First-principles data

r2SCAN predicts that MoTaC (110) (space group P4/nmm, no. 129) (MoTaC-terminated, with MoTaC beneath) has a work function φ of 4.43 eV.